Relaxed structures from a DFT study of interstitial O at the As core of the 30° Shockley partial in BAs (F-43m)

They can include metastable forms and reference structures, such as a clean host or a free molecule. Learned potentials proposed many of the starting structures, and made any amorphous part.

The defect in the dipole's cell (As288B288O, charge -2), relaxed in r2SCAN:
577
Lattice="18.0959 -16.6167 0.8433 17.1672 16.6167 -0.6945 0 0 13.5337" pbc="T T T"
As 10.55 7.948 -0.27
B 12.526 8.634 -0.169
B 24.26 8.646 -0.208
As 14.529 5.175 -0.11
As 20.401 5.181 -0.09
B 16.484 5.866 -0.089
B 22.338 5.881 -0.135
As 16.466 7.938 -0.103
As 22.321 7.943 -0.145
B 18.421 8.627 -0.099
As 12.544 10.718 -0.148
As 18.427 10.698 -0.077
B 14.521 11.397 -0.086
B 20.379 11.387 -0.096
As 18.515 2.414 -0.014
B 14.584 3.103 -0.05
B 20.447 3.112 -0.043
As 14.568 13.472 -0.019
As 20.404 13.459 -0.044
B 16.54 14.167 0.006
As 16.681 -0.354 0.096
B 12.803 0.328 0.102
B 18.604 0.341 0.072
As 14.829 -3.124 0.206
B 22.656 -2.406 0.224
As 10.897 -0.377 0.183
B 10.94 -2.465 0.273
B 9.057 -5.293 0.412
As 9.045 -3.264 0.411
As 26.687 -3.017 0.42
As 7.093 -5.926 0.503
B 26.681 -5.129 0.468
B 5.178 -2.469 0.605
As 5.218 -0.369 0.721
B 28.707 -2.375 0.773
B 3.325 0.348 0.802
As 34.754 -0.355 0.967
B 32.844 0.351 1.016
As 3.487 2.437 0.955
B 5.447 3.127 0.99
As 5.567 5.201 1.121
As 28.851 -0.295 1.154
B 29.113 3.184 1.296
As 29.139 5.232 1.326
B 7.56 5.878 1.287
As 9.63 2.38 1.407
B 25.252 5.916 1.445
B 9.56 8.659 1.385
As 27.179 2.524 1.487
As 11.56 5.169 1.492
As 23.323 5.197 1.543
As 13.516 7.943 1.54
As 25.242 7.964 1.452
As 21.437 2.423 1.649
B 11.596 3.094 1.558
B 23.36 3.131 1.585
As 17.473 5.176 1.613
B 13.527 5.865 1.559
B 19.418 5.868 1.602
As 19.399 7.936 1.589
B 15.482 8.63 1.584
B 21.345 8.627 1.559
As 15.495 10.706 1.608
As 21.346 10.691 1.578
B 17.458 11.395 1.625
B 21.535 0.351 1.732
As 15.582 2.41 1.668
B 17.524 3.105 1.665
As 17.498 13.469 1.685
B 19.455 14.166 1.675
B 17.74 -13.474 1.836
As 8.067 -0.548 1.85
As 13.777 -0.362 1.809
As 19.604 -0.348 1.767
As 25.397 -0.294 1.753
B 9.884 0.333 1.843
B 15.698 0.338 1.775
As 15.784 -14.174 1.85
As 17.792 -11.403 1.9
B 19.753 -10.71 1.914
As 19.776 -8.637 1.944
B 15.866 -7.946 1.946
As 15.852 -5.878 1.939
B 17.799 -5.185 1.924
As 17.755 -3.115 1.879
B 13.847 -2.436 1.893
B 19.699 -2.42 1.873
B 13.914 -10.699 1.958
As 13.92 -8.637 1.979
B 21.74 -7.947 1.984
As 21.736 -5.87 1.971
B 11.952 -5.211 1.996
B 23.699 -5.172 2.033
As 11.919 -3.14 1.96
As 23.667 -3.092 1.966
B 25.619 -2.357 2.021
As 25.681 -8.651 2.119
B 10.032 -7.989 2.075
As 10.025 -5.946 2.082
B 8.075 -2.566 2.106
As 27.676 -5.857 2.205
B 6.121 -5.242 2.219
B 27.165 0.571 2.174
As 6.131 -3.186 2.257
B 29.662 -5.195 2.375
As 29.704 -3.114 2.449
B 6.28 0.325 2.386
B 31.707 -2.442 2.525
As 2.373 -0.355 2.49
B 0.454 0.347 2.539
As 6.409 2.41 2.615
As 31.897 -0.356 2.694
B 30.023 0.348 2.776
As 30.078 2.451 2.927
B 8.401 3.049 2.87
As 8.542 5.156 3.006
B 28.168 5.926 3.04
B 26.207 3.29 3.14
As 26.207 5.295 3.134
B 10.538 5.844 3.14
As 10.55 7.944 3.115
B 22.344 5.879 3.247
As 22.324 7.942 3.237
B 12.525 8.635 3.216
B 24.268 8.634 3.174
As 12.542 10.721 3.239
As 12.625 2.39 3.308
As 24.326 2.461 3.28
B 14.575 3.102 3.333
B 20.452 3.11 3.339
As 14.526 5.175 3.272
As 20.405 5.18 3.292
B 16.482 5.866 3.294
As 16.466 7.939 3.279
B 18.422 8.63 3.284
As 18.432 10.702 3.305
B 14.519 11.399 3.302
B 20.385 11.395 3.286
As 20.423 13.469 3.338
B 24.362 0.37 3.392
As 18.518 2.414 3.368
As 14.565 13.475 3.372
B 16.539 14.167 3.396
As 18.694 -14.178 3.516
B 20.67 -13.48 3.532
As 16.684 -0.352 3.48
As 22.479 -0.335 3.462
B 12.786 0.32 3.481
B 18.617 0.342 3.454
B 14.844 -13.466 3.572
As 14.878 -11.397 3.628
As 20.727 -11.407 3.604
B 16.828 -10.708 3.605
As 16.842 -8.637 3.632
B 18.796 -7.947 3.634
As 18.784 -5.875 3.625
B 14.87 -5.19 3.632
B 20.739 -5.184 3.644
As 14.827 -3.121 3.59
As 20.695 -3.112 3.59
B 16.764 -2.425 3.56
B 22.642 -2.406 3.611
As 10.87 -0.365 3.568
B 22.704 -10.724 3.662
As 22.729 -8.642 3.691
B 12.945 -7.949 3.684
As 12.93 -5.887 3.679
B 10.931 -2.453 3.651
As 11.003 -8.645 3.752
B 24.704 -7.956 3.789
As 24.711 -5.858 3.76
B 9.054 -5.268 3.783
B 26.687 -5.14 3.85
As 9.033 -3.225 3.784
As 26.701 -3.033 3.798
As 7.099 -5.926 3.884
B 5.205 -2.454 3.989
B 27.227 0.566 3.998
O 8.642 2.264 3.989
B 28.733 -2.393 4.135
As 5.301 -0.356 4.105
B 3.377 0.342 4.18
As 34.747 -0.356 4.377
As 28.982 -0.32 4.415
B 32.824 0.349 4.428
As 3.556 2.425 4.369
B 5.572 3.095 4.415
As 5.595 5.175 4.517
B 29.131 3.193 4.645
As 27.211 2.516 4.717
As 29.144 5.238 4.697
B 7.581 5.838 4.686
B 9.564 8.655 4.773
As 11.558 5.16 4.881
As 23.32 5.201 4.935
B 13.526 5.86 4.942
B 25.25 5.923 4.858
As 13.517 7.939 4.923
As 25.24 7.972 4.859
B 21.346 8.63 4.941
As 25.524 -0.279 5.013
As 21.432 2.424 5.041
B 11.669 3.082 4.989
B 17.523 3.105 5.046
B 23.354 3.134 4.975
As 17.472 5.176 4.995
B 19.419 5.869 4.983
As 19.4 7.938 4.971
B 15.483 8.627 4.966
As 15.498 10.703 4.99
As 21.35 10.694 4.96
B 17.462 11.394 5.007
As 8.069 -0.548 5.12
B 21.516 0.351 5.14
As 15.58 2.408 5.052
As 17.508 13.467 5.066
B 19.468 14.166 5.055
As 15.781 -14.175 5.242
B 17.741 -13.476 5.228
As 13.76 -0.365 5.197
As 19.594 -0.348 5.168
B 15.688 0.336 5.159
As 17.793 -11.404 5.287
B 13.916 -10.695 5.337
B 19.757 -10.713 5.3
As 19.778 -8.637 5.328
B 15.866 -7.944 5.329
As 15.851 -5.877 5.322
B 17.797 -5.185 5.308
As 11.909 -3.14 5.346
As 17.752 -3.115 5.264
As 23.68 -3.081 5.343
B 13.84 -2.437 5.278
B 19.695 -2.42 5.26
B 9.941 0.194 5.337
As 9.844 2.205 5.271
As 13.921 -8.634 5.361
B 21.744 -7.947 5.369
As 21.74 -5.868 5.354
B 11.947 -5.207 5.378
B 23.706 -5.167 5.414
B 25.645 -2.345 5.384
As 25.694 -8.674 5.519
B 10.024 -7.97 5.464
As 10.013 -5.918 5.47
B 8.08 -2.532 5.498
As 27.673 -5.858 5.593
B 6.124 -5.235 5.6
As 6.146 -3.179 5.641
B 29.656 -5.19 5.765
As 29.692 -3.104 5.844
B 6.36 0.306 5.833
B 31.689 -2.435 5.916
As 2.409 -0.357 5.864
B 0.491 0.346 5.916
As 31.802 -0.343 6.107
As 6.591 2.369 6.127
B 29.853 0.382 6.196
As 30.028 2.464 6.316
As 8.593 5.12 6.442
B 28.174 5.91 6.418
B 26.267 3.12 6.51
As 26.241 5.204 6.509
B 10.559 5.848 6.54
As 10.556 7.945 6.5
B 8.616 3.018 6.616
B 22.338 5.884 6.631
As 22.322 7.948 6.622
B 12.529 8.633 6.599
B 24.26 8.655 6.559
As 12.546 10.717 6.619
B 24.512 0.382 6.739
As 12.663 2.381 6.738
As 24.348 2.443 6.654
B 14.599 3.099 6.733
B 20.446 3.113 6.723
As 14.528 5.172 6.659
As 20.4 5.183 6.676
B 16.484 5.865 6.679
As 16.467 7.938 6.664
B 18.423 8.629 6.668
As 18.433 10.702 6.69
B 14.523 11.397 6.681
B 20.386 11.393 6.671
As 14.571 13.472 6.747
As 20.424 13.467 6.722
As 22.56 -0.336 6.821
B 18.6 0.341 6.838
As 18.513 2.414 6.752
B 16.545 14.167 6.771
As 18.711 -14.18 6.895
B 20.686 -13.483 6.914
B 16.76 -2.426 6.944
As 16.674 -0.354 6.864
B 12.776 0.302 6.894
B 14.821 -13.472 6.957
As 14.87 -11.4 7.011
As 20.736 -11.41 6.987
B 16.824 -10.71 6.988
B 22.714 -10.731 7.045
As 16.84 -8.638 7.014
B 18.796 -7.947 7.016
As 18.786 -5.874 7.006
B 14.867 -5.192 7.015
B 20.742 -5.182 7.026
As 14.823 -3.124 6.975
As 20.702 -3.108 6.97
B 22.656 -2.406 6.99
As 10.867 -0.454 7.008
As 10.999 -8.652 7.132
As 22.733 -8.646 7.073
B 12.942 -7.952 7.066
As 12.926 -5.889 7.062
As 24.709 -5.856 7.143
B 10.941 -2.499 7.067
B 24.706 -7.955 7.173
B 9.04 -5.236 7.185
B 26.682 -5.133 7.235
As 9.012 -3.183 7.188
As 26.686 -3.019 7.187
As 7.093 -5.913 7.271
B 5.207 -2.461 7.376
B 28.706 -2.376 7.539
As 5.324 -0.372 7.496
B 3.397 0.338 7.563
As 34.764 -0.356 7.732
As 3.564 2.423 7.747
B 32.85 0.351 7.781
B 5.574 3.099 7.807
As 28.85 -0.296 7.92
As 5.6 5.179 7.902
B 29.11 3.185 8.06
As 29.137 5.234 8.089
B 7.585 5.847 8.075
B 25.251 5.919 8.211
As 25.24 7.968 8.218
B 9.566 8.658 8.154
As 27.178 2.524 8.253
As 11.565 5.158 8.271
As 23.322 5.199 8.309
B 13.529 5.861 8.331
As 13.517 7.941 8.308
B 21.344 8.628 8.326
As 21.346 10.691 8.346
As 9.649 2.333 8.357
As 15.592 2.406 8.445
As 21.437 2.424 8.415
B 11.612 3.075 8.368
B 17.53 3.104 8.435
B 23.36 3.132 8.35
As 17.473 5.175 8.381
B 19.419 5.868 8.368
As 19.399 7.936 8.356
B 15.483 8.629 8.351
As 15.496 10.705 8.374
B 17.46 11.395 8.391
As 17.503 13.47 8.449
B 19.462 14.165 8.438
As 19.605 -0.348 8.532
As 25.397 -0.293 8.519
B 15.694 0.334 8.548
B 21.535 0.351 8.497
As 15.788 -14.175 8.615
B 17.746 -13.475 8.601
As 17.755 -3.115 8.644
B 19.699 -2.42 8.638
As 13.771 -0.37 8.59
B 9.81 0.274 8.631
As 17.796 -11.404 8.666
B 13.912 -10.698 8.723
B 19.759 -10.713 8.679
As 13.919 -8.636 8.744
As 19.778 -8.638 8.709
B 21.743 -7.95 8.749
B 15.865 -7.945 8.711
As 15.851 -5.878 8.704
As 21.737 -5.872 8.736
B 17.798 -5.185 8.69
As 11.917 -3.161 8.743
As 23.667 -3.092 8.731
B 13.843 -2.442 8.668
B 10.025 -7.973 8.842
B 11.951 -5.219 8.772
B 23.699 -5.172 8.798
B 25.619 -2.357 8.787
As 25.695 -8.667 8.899
As 10.013 -5.922 8.851
B 8.056 -2.529 8.922
B 27.165 0.571 8.939
As 27.677 -5.858 8.972
B 6.12 -5.241 8.991
As 6.133 -3.188 9.034
B 29.663 -5.195 9.142
As 29.704 -3.114 9.215
As 2.396 -0.356 9.245
B 6.269 0.323 9.214
B 31.707 -2.442 9.29
As 8.078 -0.54 9.317
B 0.469 0.346 9.299
As 31.897 -0.356 9.457
B 30.022 0.348 9.539
As 6.533 2.382 9.522
As 30.076 2.451 9.69
As 8.573 5.129 9.823
B 28.168 5.925 9.802
B 8.566 3.018 9.9
B 26.207 3.29 9.905
As 26.206 5.294 9.9
B 10.551 5.848 9.921
As 10.552 7.947 9.884
B 24.267 8.631 9.943
As 24.326 2.461 10.046
As 14.529 5.172 10.043
B 22.344 5.878 10.014
As 16.466 7.937 10.047
As 22.323 7.94 10.005
B 12.526 8.635 9.984
As 12.542 10.721 10.005
As 12.637 2.388 10.095
As 18.523 2.413 10.137
B 14.584 3.099 10.109
B 20.455 3.11 10.107
As 20.405 5.179 10.059
B 16.484 5.865 10.063
B 18.421 8.628 10.051
As 18.429 10.7 10.073
B 14.519 11.399 10.068
B 20.381 11.39 10.055
As 14.564 13.475 10.137
As 20.413 13.463 10.107
As 16.691 -0.354 10.246
As 22.479 -0.335 10.227
B 18.621 0.342 10.22
B 24.362 0.37 10.158
B 16.538 14.167 10.159
As 18.701 -14.179 10.275
B 14.841 -13.465 10.333
B 20.68 -13.483 10.29
B 16.767 -2.426 10.327
As 10.851 -0.389 10.343
B 12.778 0.316 10.267
As 14.877 -11.397 10.391
As 20.732 -11.409 10.367
B 16.827 -10.707 10.368
B 22.71 -10.726 10.425
As 16.841 -8.637 10.396
B 18.795 -7.945 10.397
As 12.933 -5.894 10.449
As 18.784 -5.874 10.389
B 14.872 -5.193 10.399
B 20.738 -5.183 10.408
As 14.832 -3.125 10.358
As 20.696 -3.112 10.355
B 10.927 -2.468 10.431
B 22.642 -2.405 10.376
As 11.003 -8.647 10.513
As 22.731 -8.641 10.455
B 12.947 -7.953 10.452
As 24.711 -5.855 10.523
B 24.705 -7.951 10.554
B 9.049 -5.268 10.577
B 26.687 -5.138 10.615
As 9.021 -3.224 10.576
As 26.701 -3.032 10.564
As 7.096 -5.931 10.655
B 5.192 -2.463 10.759
B 27.227 0.567 10.763
B 28.734 -2.392 10.901
As 5.265 -0.366 10.878
B 3.359 0.342 10.96
As 34.745 -0.356 11.135
As 3.537 2.43 11.133
As 28.983 -0.319 11.18
B 32.822 0.349 11.188
B 5.54 3.112 11.195
As 5.587 5.191 11.287
B 29.132 3.192 11.409
As 27.211 2.515 11.483
As 29.145 5.236 11.461
B 7.574 5.86 11.455
B 9.562 8.662 11.538
As 9.621 2.343 11.647
As 11.559 5.158 11.649
B 25.25 5.919 11.625
As 25.241 7.965 11.625
B 11.596 3.075 11.727
B 23.356 3.133 11.743
As 23.32 5.199 11.702
B 13.526 5.859 11.712
As 13.516 7.938 11.691
As 19.398 7.935 11.738
B 15.482 8.627 11.734
B 21.343 8.624 11.709
As 21.342 10.687 11.729
As 25.525 -0.279 11.779
As 15.588 2.409 11.82
As 21.434 2.423 11.808
B 17.528 3.105 11.814
As 17.474 5.175 11.763
B 19.419 5.867 11.75
As 15.495 10.701 11.757
B 17.458 11.391 11.774
As 17.498 13.465 11.832
B 19.453 14.162 11.822
As 19.597 -0.349 11.935
B 15.7 0.337 11.923
B 21.518 0.35 11.907
As 15.775 -14.175 12.001
B 17.731 -13.475 11.982
As 17.79 -11.402 12.048
As 17.756 -3.116 12.03
B 13.847 -2.437 12.045
B 19.698 -2.421 12.026
As 13.778 -0.364 11.958
B 9.827 0.292 12.026
B 13.917 -10.697 12.103
B 19.752 -10.708 12.059
As 13.922 -8.637 12.128
As 19.775 -8.634 12.09
B 15.867 -7.945 12.095
B 21.74 -7.941 12.129
As 15.853 -5.879 12.089
As 21.739 -5.863 12.117
B 11.952 -5.214 12.148
B 17.799 -5.186 12.075
As 11.918 -3.144 12.11
As 23.679 -3.078 12.108
B 10.031 -7.989 12.229
As 10.024 -5.946 12.234
B 23.705 -5.162 12.177
B 25.645 -2.344 12.15
As 25.689 -8.658 12.28
B 8.057 -2.57 12.311
As 27.673 -5.853 12.359
B 6.117 -5.25 12.37
As 6.12 -3.197 12.415
B 29.656 -5.188 12.531
As 29.692 -3.103 12.611
As 8.052 -0.558 12.626
As 2.373 -0.36 12.628
B 6.23 0.325 12.592
B 31.688 -2.434 12.682
B 0.467 0.348 12.679
As 31.801 -0.342 12.871
As 6.505 2.393 12.89
B 29.853 0.383 12.961
As 30.028 2.465 13.082
B 8.558 3.037 13.203
As 8.563 5.142 13.19
B 28.178 5.903 13.185
B 26.268 3.118 13.278
As 26.243 5.201 13.277
B 10.546 5.851 13.297
As 24.349 2.442 13.422
B 24.512 0.382 13.507
As 12.636 2.398 13.462
As 22.56 -0.336 13.589
As 18.683 -14.176 13.651
B 14.821 -13.472 13.723
B 20.64 -13.473 13.661
As 20.72 -11.4 13.747
As 20.703 -3.108 13.738
B 16.764 -2.426 13.71
As 14.87 -11.401 13.777
B 16.823 -10.71 13.754
B 22.695 -10.71 13.803
As 16.84 -8.638 13.781
As 22.724 -8.631 13.835
B 12.945 -7.956 13.834
B 18.795 -7.946 13.782
As 12.931 -5.892 13.83
As 18.786 -5.874 13.773
B 14.871 -5.193 13.782
B 20.742 -5.181 13.792
As 11.005 -8.664 13.898
B 24.698 -7.939 13.932
As 24.706 -5.847 13.905
